Calculated properties

With MACE-MPA-0 (machine-learned potential), we obtain for Y4Hf2As5P [Cm] (-2.4% uniaxial strain along [010]) an average volume per atom of 22.2 Å3/atom.